According to r2SCAN, a neutral vacancy on the magnesium sublattice (V_Mg) in In₃Ir₂Mg₃Pt (P6̄2m) (27-atom supercell) has a density of states within about 0.4 eV of the Fermi level of 0.426 states/eV per atom. According to mBEEF, a neutral Si vacancy (5-fold site) in CeOsSi3 (I4mm) (25-atom cell) (remark: doubtful: the result may have an error that comes from the set-up or the analysis) has a density of states within about 0.4 eV of the Fermi level of 1.248 states/eV per atom. According to r2SCAN, a neutral zirconium self-interstitial (Zrᵢ) in N₄NbZr₄ (I4/m) (36-atom supercell) has a density of states within about 0.4 eV of the Fermi level of 0.350 states/eV per atom. At the SG4 level, Cs2PbPdCl6 (Fm-3m) shows a density of states within about 0.4 eV of the Fermi level of 0.364 states/eV per atom. According to TM, RhSi₂Y₂ (C2/m) has a density of states within about 0.4 eV of the Fermi level of 0.633 states/eV per atom. At the WC level, NiPd₉Sn₂ (P4/mmm) (remark: not the ground state; doubtful) shows a density of states within about 0.4 eV of the Fermi level of 1.044 states/eV per atom. At the MVS level, an arsenic substitutional on phosphorus (As_P) in BaP₂V₂ (I4/mmm) (1 of 10 replaced) shows a density of states within about 0.4 eV of the Fermi level of 0.656 states/eV per atom. At the r2SCAN+SOC level, a tellurium substitutional on sulfur (Te_S) in TiS (titanium monosulfide) (P6̄m2) (1 of 27 replaced) shows a density of states within about 0.4 eV of the Fermi level of 0.287 states/eV per atom.